Calculated properties

BaAg3In [I4mm], (100) surface, 10.0 Å film
functional: DFT-PBEsol
density of states within about 0.2 eV of the Fermi level: 0.438 states/eV per atom

tetragonal Bi1 Ti7 [I4/mmm], Mn_Ti (next to 4 Bi and 8 Ti), 1 in 28
functional: DFT-PBEsol
remark: doubtful: it relaxed to a cell whose proportions differ from the given one's by over 8%
substitution energy: 0.59 eV